First-principles data

compound & symmetry & case & theory & work function [eV] \\
\hline
tetragonal Ge2 Mg1 Tb2(110) surface & P4/mbm & terminated by a half-occupied layer of Mg over Tb & r2SCAN & 3.4 \\
monoclinic In3 Rh2 Y2(001) surface & C2/m & terminated by a half-occupied layer of In over In & r2SCAN & 4.4 \\
cubic Co2 Cr1 Ga1(110) surface & Fm3̄m & terminated by Co2 Cr1 Ga1 over Co2 Cr1 Ga1 & r2SCAN & 4.6 \\
β-V₂O(PO₄) & I4₁/amd & (110) slab, terminated by a half-occupied layer of OP over V₂O₄ & r2SCAN & 4.1 \\
rhombohedral Pt1 Rh3 Y2(011̄2) surface & R3̄m & terminated by Y over RhPt & r2SCAN & 3.0 \\
cubic In1 Ni4 Zr1(110) surface & F4̄3m & terminated by ZrNi₂In over 2 Ni & r2SCAN & 4.1 \\
Ge5Si11 & P1 & (010) surface, ending in Ge over Si and Si & r2SCAN & 4.8 \\
CrB-type calcium monosilicide(010) surface & - & terminated by Ca over Si & r2SCAN & 1.9 \\